HSE06 predicts that FeAsTe (P21/c) (-3% uniaxial strain along [010], other dimensions held) has a softest optical mode frequency at q = 0 (negative if unstable) of 109.6 cm⁻¹. LAK gives K₂SeCl₄ (I4/mmm) (remark: doubtful) a harmonic mean of the directional hole effective masses of 5.055 m_0. HSE06+D3 gives Ga₂TeS (P6₃mc) (under biaxial strain of +1.6% in the (0001) plane) a strain perpendicular to the (0001) plane of -0.814 %. HSE06 gives Cd3Mg2S3Se2 (R3m) a calculated band gap of 2.56 eV.